First-principles data

Compound & Symmetry & System & Method & Result \\
\hline
Ti3CAsN & P-3m1 & - & hybrid DFT (HSE06) & density of states within about 0.4 eV of the Fermi level 0.269 states/eV per atom \\
manganese aluminum silicide (Mn2AlSi) & I4/mmm, No. 139 & (1 0 0) slab, film 7.5 angstroms in thickness & AM05 & work function 4.3 eV \\